DFT results

Q: What does DD-RSH-CAM give for an interstitial Mg atom (Mg_i) in hafnon (HfSiO4) (remark: a lower state may be missing; the carriers may be the host's own; this method missed its lab check)?
A: The (+2/0) thermodynamic transition level above the valence band edge is 6.57 eV and the (+2/0) thermodynamic transition level below the conduction band edge is 2.29 eV.

Task: estimate the PBE0-D3(BJ)//ωB97X-D3(BJ) result for gaseous Nb(SH)⁻ (quartet, anion of: (sulfanyl)niobium) (remark: a ground state's spin is unsure).
Answer: quartet-to-sextet electronic energy change -0.13 eV

Task: estimate the r2SCAN result for an O atom (bonded to 4 In; 3.26 Å from the defect) (the higher in shift of 2 such) at interstitial H (charge +1; as a hydroxyl; nearest metals In at 2.4 Å, In at 2.6 Å, In at 2.7 Å, In at 2.7 Å and Ga at 2.9 Å) in amorphous In-Ga-O with In:Ga = 2:1 (remark: not checked against measurements; a learned potential made the glass; without the cell's charged background, about 0.2 eV higher per unit of positive charge; with the core hole its sign may differ).
Answer: initial-state O 1s core-level shift (CLS) from the mean O binding energy in the defect-free film -0.06 eV and initial-state contribution to the O 1s binding energy shift, referenced to the same atom with no defect present 0.16 eV

Task: estimate the r2SCAN result for the complex formed by Ca at the Ga position and an interstitial H atom (Ca_Ga–H_i) in beta-Ga2O3 (charge 0, at a 6-fold site of Ga, C1 symmetry, local vibrational mode: the 2nd highest of 3, a bend or wag of H across its bond to O).
Answer: H→D isotope shift of the defect's harmonic vibrational frequency -364.2 cm⁻¹, harmonic H/D frequency ratio with the defect's H replaced by D 1.383 and harmonic isotopic shift on replacing ¹⁶O with ¹⁸O at a site 1.00 Å from the defect's H -2.1 cm⁻¹

Q: What does r2SCAN give for interstitial Cu in organosilicate glass (SiCOH) with a CH3/Si ratio of 2/3 (charge +2, mean over cells' lowest sites) (remark: the glass is a bond-switching model)?
A: The Cu Bader charge is 1.25 e and the M_tot is 1 μ_B.

Task: estimate the PBEsol result for the band of the symmetric Si-H stretch of SiH2 bonded to two Si (one mode per cell) at the reacting site after the step Si2H6(g) → Si2H5* + H* (at the two atoms of one dimer (bare Si and bare Si)) on (001) face of silicon (2×1 structure, rest of the surface covered with H) (2.4 nm² cell) (remark: not checked against measurements; the product may have lower forms; rough, from few k-points).
Answer: in-plane infrared intensity I_x + I_y per cell 80 km/mol

Q: What does HISS give for oxygen interstitial close to the amorphous HfO2/amorphous InGaZn4O7 interface (3.1 Å into the amorphous InGaZn4O7 from interface 1, bonded to 1 Ga + 1 In + 2 Zn at charge 0, bonded to 1 Ga + 1 In + 2 Zn at charge -2) (remark: one site in one model; a metastable level in HSE06; the glass itself may hold the carrier; includes a wider rearrangement of the stack; the same calculation in HSE06 missed its lab check)?
A: The (0/-1) charge transition level above the VBM of amorphous InGaZn4O7 is 2.89 eV.

Q: What does r²SCAN + Boltzmann transport with a constant mean free path give for V2La3N6 (I4/mmm, #139) (r2SCAN structure) (remark: this method missed its lab check; so anisotropic that a polycrystal's value can lie far from the mean)?
A: The initial slope dρ_H/dB of the ordinary Hall resistivity for B ∥ a at 295 K (negative if electron-like) is -20.3 ×10⁻¹⁰ m³/C, the initial slope dρ_H/dB of the ordinary Hall resistivity at 295 K for B ∥ c (negative if electron-like) is -6.22 ×10⁻¹⁰ m³/C and the directional mean of the ordinary Hall coefficient for ω_cτ ≪ 1 at 295 K (R_H < 0 for electrons) is -15.6 ×10⁻¹⁰ m³/C.

Q: What does RPBE give for C at the coincidence interface of Ru(0001) with β-Si3N4(0001) (one solute atom per 1.58 nm², matched at 25:3 surface cells, rotated by 30°, Si3N4 strained by 2.6% and 2.6%) (remark: not checked against measurements; an idealized interface, with no sites tried inside the Si3N4)?
A: The solute trapping energy at the most stable trap site relative to an interstitial site in bulk Ru, negative if trapped is -1.17 eV.

Q: What does B2GP-PLYP-D3(BJ)//ωB97X-D3(BJ) give for the gas-phase dissociative electron attachment e⁻ + n-C4H10 → nBu + H⁻ (parent molecule: butane) (remark: not checked against measurements)?
A: The thermodynamic threshold energy at 0 K is 3.69 eV.

Task: estimate the r²SCAN+rVV10//rev-vdW-DF2 result for SiClI3 adsorbed on CsCl-type RuSi(110) with Ru/Si termination (remark: the same calculation in rev-vdW-DF2 missed its lab check; some starts fell apart, so it may be short-lived).
Answer: chemisorption or physisorption energy (negative if bound) -1.30 eV and formation energy referenced to gas-phase HCl, SiH4, HI and H2 -4.16 eV

Q: What does r²SCAN+rVV10 give for a free-standing (010) slab of polar orthorhombic (Pca21) Hf0.5Zr0.5O2 with 4 cation layers (polar axis c, Hf and Zr in alternate planes, with 2 H2O taken up on each face per 27 Å² cell) (remark: not checked against measurements)?
A: The average cation Bader charge in cation layer 1 from the surface (averaged over both surfaces) is 2.68 e and the average cation Bader charge in cation layer 2 from the surface (averaged over both surfaces) is 2.67 e.

Q: What does PBEsol give for non-polar orthorhombic (Pbcn) HfO2 with Sc on 6.25% of the cation sites and F on 3.12% of the anion sites (stress-free, one quasi-random Hf30Sc2O62F2 cell) (remark: not checked against measurements)?
A: The shortest cell edge in the pseudocubic setting is 4.904 Å, the intermediate edge length of the pseudocubic cell is 5.204 Å and the longest pseudocubic lattice constant is 5.715 Å.

Q: What does r²SCAN on r²SCAN+rVV10 geometries give for a C atom (in C10H14IrO4; bonded to O and 2 C; one of 4 alike) of the adsorbed product of the step N-H* + Ir(acac)3 → N-Ir(acac)2* + Hacac on β-Si3N4(0001) with 6.0 NH2 and 6.0 NH per nm² (coverage 0.67 per nm²) (remark: the product may have lower forms)?
A: The ground-state Bader charge of C is 0.74 e and the range of initial-state C 1s core-level shifts among like atoms (max − min) is 0.21 eV.

Task: estimate the ωB97M-V/C-PCM//B3LYP-D4 result for HF2⁻ attack on an InF2(H2O)-OIn(OH)2(H2O) cluster representing In2O3 with In–O bond rupture in aqueous medium (3 further explicit waters, etchant at 1 mol/L, a path on which the metal first binds the new group) (remark: this method missed its lab check; includes the metal's uptake of water; the metal may hold too few waters; forms with a further bridge, which can be much lower, were left out).
Answer: free energy of the product complex with respect to the isolated reactants at 25 °C -74.3 kJ mol⁻¹

Task: estimate the HSE06 on r²SCAN geometries result for an In atom (bonded to 6 O at 2.04 to 2.36 Å) in amorphous InGaZnO4 quenched at 270 K/ps (defect-free, quenched sample 5) (remark: such values missed their lab check, which had only other elements; a learned potential made the glass).
Answer: C_Q (e²qQ/h) of ¹¹⁵In -155 MHz

Task: estimate the HSE06 on r²SCAN geometries result for a Zn atom (bonded to 4 O; 3.58 Å from the defect) at an O vacancy holding one H (charge -1; as H on metal; the missing O was bonded to 1 In, 1 Ga and 2 Zn; nearest metals Zn at 2.0 Å, In at 2.1 Å, Zn at 2.3 Å, Ga at 2.4 Å and Zn at 2.9 Å) in amorphous indium gallium zinc oxide with an atomic ratio of In:Ga:Zn = 5:1:6 (remark: such values missed their lab check; a learned potential made the glass; it may ionize in a larger cell; metals trap two of the electrons, and in HSE06 such forms are almost never as stable as charge +1; the sign means little, as η is near 1).
Answer: C_Q(⁶⁷Zn) 10.3 MHz

Q: What does B2GP-PLYP-D3(BJ)//ωB97X-D3(BJ) give for the gas-phase dissociative ionization e⁻ + LaCl3(PH3) → LaCl2(PH3)⁺ + Cl + 2 e⁻ (remark: not checked against measurements)?
A: The thermodynamic threshold energy at 0 K is 10.80 eV.

Q: What does detailed balance with unit sticking on RPBE//rev-vdW-DF2 give for SiBr2Cl2 adsorbed on Mo/Si-terminated tetragonal MoSi2(110) (remark: the same calculation in rev-vdW-DF2 missed its lab check on binding energies)?
A: The log10(k_des/s⁻¹) at 200 °C is 9.4, the log10(k_des/s⁻¹) at 300 °C is 10.7 and the log10(k_des/s⁻¹) at 400 °C is 11.5.

Q: What does r²SCAN+rVV10 on rescaled rev-vdW-DF2 geometries give for antisite silicon on the nickel sublattice of NiSi at 4.0 Å depth from the Ni/Si-terminated (111) surface (axes b < a < c) (remark: the same calculation in rev-vdW-DF2 missed its lab check on pure metals)?
A: The energy to replace one nickel atom with silicon, using solid silicon and ferromagnetic solid nickel as reservoirs is 2.52 eV.

Q: What does ωB97X-D3(BJ) give for the transition structure for the gas-phase addition of SiCl3(CH2CH2CH3) to the CH2SiH2CH2SiH2 ring to form SiCl2(CH2CH2CH3)(CH2SiH2CH2SiH2Cl) (singlet path; second reactant: a molecular model of a carbosilane ring of two Si; surface modeled: a low-k organosilicate)?
A: The d(Si–Cl) of the breaking bond is 2.62 Å, the MBO of the breaking Si–Cl bond is 0.43, the d(Si–C) of the breaking bond is 1.97 Å, the MBO of the breaking Si–C bond is 0.75, the d(Si–C) of the forming bond is 1.96 Å and the MBO of the forming Si–C bond is 0.83.

Q: What does ωB97X-D3(BJ) give for gaseous GaCl2(Me-amd) (name: dichloro(N,N'-dimethylacetamidinato)gallium)?
A: The ZPE is 3.680 eV.

Q: What does RPBE//rev-vdW-DF2 give for the elementary step cyclo[CH2CH2CH2CH2CH2]* → cyclo[CH2CH2CH2CH2CH]* + H* on the Mo(111) surface (remark: the reactant is unbound in this method, so this means little)?
A: The forward activation barrier from the adsorbed reactant is 0.63 eV.

Q: What does LDA give for Ca-Ti co-doped wurtzite AlN with 8.33% Ca and 8.33% Ti on the cation sites ((0001) film at +3% biaxial strain, one quasi-random Al40Ca4Ti4N48 cell, single domain) (remark: not checked against measurements)?
A: The piezoelectric coefficient e33 is 2.79 C/m², the piezoelectric coefficient e31 is -0.52 C/m², the piezoelectric coefficient e15 is -0.16 C/m² and the effective piezoelectric stress coefficient e31,f of a clamped film is -2.20 C/m².

Q: What does transition-state theory on ωB97M-V//r²SCAN+rVV10 give for the reaction O-H* + HfCp(NMe2)3 → O-Hf(C5H5)(NMe2)2* + HNMe2 (HfCp(NMe2)3 = (cyclopentadienyl)tris(dimethylamido)hafnium) at a full inhibitor layer of 2,2,6,6-tetramethyl-3,5-heptanedione (enol) (bound by Hthd + OH* → C11H19O2* + H2O; 1.4 per nm²) on amorphous SiO2 with 4.1 OH per nm² (1.45 nm² cell, gas at 10 Pa) (remark: not checked against measurements; one patch of a glass that a learned potential made; the reference layer relaxed to a lower form; the slab has a lower form; with estimated vibrations)?
A: The log10 of the net turnover frequency in s⁻¹ at 150 °C, neglecting competing reactions is -8.9, the log10 of the net turnover frequency in s⁻¹ at 250 °C, neglecting competing reactions is -8.3 and the log10 of the net turnover frequency in s⁻¹ at 350 °C, neglecting competing reactions is -7.9.

Q: What does ωB97M-V//ωB97X-D3(BJ) give for the formation of the SiHBr2⁺/F⁻ ion pair in electron collisions with free SiHFBr2 molecules (remark: not checked against measurements)?
A: The thermodynamic threshold energy at 0 K is 10.74 eV.

Task: estimate the TASK on r²SCAN geometries result for Ge-doped InP (F-43m, 6.1×10²⁰ cm⁻³, 3.12% of P sites substituted) (periodic array of neutral dopants, at the undoped r2SCAN+rVV10 lattice, no spin-orbit coupling) (remark: not checked against measurements).
Answer: hole–dopant coupling strength (RMS matrix element × cell volume, Δk = 0.53 Å⁻¹, 0.23 eV from the VBM) 140 eV Å³

Task: estimate the HSE06 result for an O vacancy in amorphous In-Zn oxide (In:Zn = 1:5) (mean over 4 sites with 2 In + 2 Zn around the O site) (remark: a learned potential made the glass; not checked against measurements).
Answer: smallest single-jump barrier for the vacancy to move, charge +2 0.48 eV

Q: What does r²SCAN+rVV10 give for Si(OEt)4 adsorbed on bare rutile SnO2(110) (coverage 0.78 per nm², reacted: split into SiC6H15O3 (on O and Sn) and C2H5O (on Sn), 1 Si-O bond opened) (remark: not checked against measurements; depends on the slab's thickness; other products may be lower)?
A: The adsorption energy with surface reaction, referenced to the gas-phase molecule (exothermic negative) is -3.68 eV.

Q: What does ωB97M-V/SMD//B3LYP-D4 with 12 explicit outer waters give for aqueous [In(C3H2O4)2(H2O)2]⁻ (octahedral, singlet, ligand bound by 4 carboxyl O; ligand, in any protonation state: malonate)?
A: The combined IAO charge of all outer-sphere H2O molecules is -0.08 e.

Task: estimate the TASK on r²SCAN+rVV10 geometries result for 2H-WSe2 (P63/mmc) with Ta on 2% of the W sites (3.2×10²⁰ cm⁻³) (bulk layered crystal, periodic array of neutral dopants, at the undoped r2SCAN+rVV10 lattice, no spin-orbit coupling) (remark: not checked against measurements).
Answer: number of free holes per dopant atom 1

Task: estimate the HSE06 result for an interstitial H atom (H_i) in 3C-SiC (F-43m, #216) (in its lowest form at each charge) (remark: not checked against measurements).
Answer: elastic dipole P at charge -1, Fermi level at the valence band maximum, with P_ij = P δ_ij (positive for expansion of the host) 3.6 eV